Computed values

Rh₃Zn₂Sb (P3̄m1) | hybrid DFT (HSE06) | average DOS within approximately ±0.2 eV of the Fermi level: 0.327 states/eV per atom
TiVS₄ (P2/m), in the unit cell of HfVS₄ | rVV10 | average DOS within approximately ±0.2 eV of the Fermi level: 0.581 states/eV per atom | spin polarization around the Fermi energy: 88.13 % | maximum local spin moment: 1.047 μB
Ni₅Tl (Cmmm) | BLYP | average DOS within approximately ±0.2 eV of the Fermi level: 1.622 states/eV per atom | spin polarization around the Fermi energy: -63.35 % | maximum local spin moment: 0.437 μB
Hf2TaCN2 (I4/mmm) | DFT (LDA) | average DOS within approximately ±0.2 eV of the Fermi level: 0.267 states/eV per atom
CaIr₂Al₃ (P4/mmm) | r2SCAN+SOC | average DOS within approximately ±0.2 eV of the Fermi level: 0.235 states/eV per atom
Mo₅Ru₃ (P4/mmm), in the unit cell of Ta₅Ru₃ | hybrid DFT (HSE06) | average DOS within approximately ±0.2 eV of the Fermi level: 0.856 states/eV per atom
LaCuTe (P4/nmm) | TASK | average DOS within approximately ±0.2 eV of the Fermi level: 0.096 states/eV per atom
fluorite-type LuH₂ | vdW-DF2 | average DOS within approximately ±0.2 eV of the Fermi level: 0.213 states/eV per atom | Fermi velocity averaged over the Fermi surface: 6.687 10⁵ m/s | direction-averaged Drude plasma frequency: 4.816 eV | ρ × λ (directional average): 14.55 10⁻¹⁶ Ω m²
linzhiite (FeSi₂), uniaxially strained by +2% along [001], zero transverse strain | DFT (LDA) | average DOS within approximately ±0.2 eV of the Fermi level: 0.398 states/eV per atom | Fermi velocity averaged over the Fermi surface: 2.542 10⁵ m/s | ΔE vs. the undeformed cell: 7.126 meV atom⁻¹ | longitudinal stress in uniaxial tension (+) or compression (−): 9.332 GPa
HfAu₃ (I4/mmm) | DFT (PBEsol) | average DOS within approximately ±0.2 eV of the Fermi level: 0.471 states/eV per atom | Fermi velocity averaged over the Fermi surface: 6.132 10⁵ m/s | Voigt–Reuss–Hill shear modulus: 46.71 GPa | VRH Young's modulus: 128.8 GPa | C11: 222.9 GPa | C12: 140.0 GPa
LaAgZn₂ (F4̄3m), in the unit cell of ScAgZn₂ | LDA+SOC | average DOS within approximately ±0.2 eV of the Fermi level: 0.299 states/eV per atom | Fermi velocity averaged over the Fermi surface: 5.297 10⁵ m/s
IrO3 (P6322) | DFT (r2SCAN) | average DOS within approximately ±0.2 eV of the Fermi level: 0.628 states/eV per atom
Hf₂NbC₃ (P3̄m1), uniaxially strained by +1.6% along [0001], zero transverse strain | DFT (PBEsol) | average DOS within approximately ±0.2 eV of the Fermi level: 0.270 states/eV per atom | ΔE vs. the undeformed cell: 4.930 meV atom⁻¹ | longitudinal stress in uniaxial tension (+) or compression (−): 8.054 GPa
La2InAl (Fm-3m) | WC | average DOS within approximately ±0.2 eV of the Fermi level: 0.529 states/eV per atom | Fermi velocity averaged over the Fermi surface: 3.821 10⁵ m/s
Ag₂IrCuAl₂ (F222) | vdW-DF-cx | average DOS within approximately ±0.2 eV of the Fermi level: 0.286 states/eV per atom
Zr₂Nb (I4/mmm), in the unit cell of Ta₂Nb | HSE03+SOC | average DOS within approximately ±0.2 eV of the Fermi level: 1.308 states/eV per atom | Fermi velocity averaged over the Fermi surface: 4.249 10⁵ m/s
Ni₂Ir (P6̄m2) | hybrid DFT (HSE06) | average DOS within approximately ±0.2 eV of the Fermi level: 0.345 states/eV per atom | spin polarization around the Fermi energy: -18.61 % | maximum local spin moment: 1.208 μB
Mg₃PtSi₃Ge₂ (P6̄2m) | DFT (PBEsol) | average DOS within approximately ±0.2 eV of the Fermi level: 0.319 states/eV per atom | C11: 91.96 GPa | C12: 101.6 GPa | C13: 46.80 GPa | C33: 179.6 GPa | C44: 21.34 GPa
Pt₂Ag₂Zn (I4/mmm) | DFT (r2SCAN) | average DOS within approximately ±0.2 eV of the Fermi level: 0.282 states/eV per atom
NiSe₂ (P3̄m1), -1.2% (0001) biaxial strain | mBEEF | average DOS within approximately ±0.2 eV of the Fermi level: 0.420 states/eV per atom | Fermi velocity averaged over the Fermi surface: 4.776 10⁵ m/s
CdYZn₄ (P6/mmm), in the unit cell of MgYZn₄ | MS2 | average DOS within approximately ±0.2 eV of the Fermi level: 0.431 states/eV per atom
LaZn2Al2 (I4/mmm) | DFT (LDA) | average DOS within approximately ±0.2 eV of the Fermi level: 0.279 states/eV per atom
Ta2Se (P4/nmm), -1.6% uniaxial strain along [110] | r2SCAN+D3(BJ) | average DOS within approximately ±0.2 eV of the Fermi level: 0.613 states/eV per atom | ΔE vs. the undeformed cell: 4.291 meV atom⁻¹ | longitudinal stress in uniaxial tension (+) or compression (−): -4.450 GPa
Lu₃GaC (Pm3̄m) | HSE03 | average DOS within approximately ±0.2 eV of the Fermi level: 0.086 states/eV per atom